DFT results

HSE06 on r2SCAN geometries gives a Ga atom (bonded to 4 O; to 5 O without the defect; 2.80 Å from the defect) at interstitial H (charge -1; as a hydroxyl; nearest metals Ga at 2.4 Å, Zn at 2.7 Å, Ga at 2.8 Å, Ga at 3.0 Å and Ga at 3.0 Å) in amorphous Ga-Zn oxide (Ga:Zn = 2:1) (remark: such values missed their lab check; a learned potential made the glass; metals trap two of the electrons) a nuclear quadrupole coupling constant C_Q of ⁷¹Ga of -18.9 MHz. optB88-vdW//rev-vdW-DF2 predicts that atomic N adsorbed on Al/Cu-terminated θ-CuAl2(101) (remark: the same calculation in rev-vdW-DF2 missed its lab check; the surface itself rearranges) has an E_f (vs. NH3(g), H2(g)) of -0.65 eV.